Computed values

compound  space group  theory  remark  result
Ti2Si3C5  R3m  r²SCAN  -  m_h* (harmonic average over directions) 0.728 m0
ZnGePAs  Cc  mTASK  -  m_h* (harmonic average over directions) 0.206 m0
In2Al3As4Sb  R3m  TASK  -  m_h* (harmonic average over directions) 0.260 m0
RbSrH2F  P4/mmm  LDA  -  m_h* (harmonic average over directions) 0.667 m0; G_Hill 17.76 GPa; E_Hill 44.65 GPa; second-order elastic constant C11 57.55 GPa; second-order elastic constant C12 4.99 GPa
Ga2Al3As5  Cm  LDA  -  m_h* (harmonic average over directions) 0.175 m0
Ru3As2P10  P1  PBEsol  doubtful  m_h* (harmonic average over directions) 0.538 m0
AsCl2Br  P1  rVV10  doubtful: it relaxed to a cell whose proportions differ from the given one's by over 8%  m_h* (harmonic average over directions) 0.693 m0; G_Hill 3.74 GPa; E_Hill 9.99 GPa; ν_H 0.336
AlGa3Se4F4  P3m1  HSE06+D3(BJ)  doubtful  m_h* (harmonic average over directions) 0.440 m0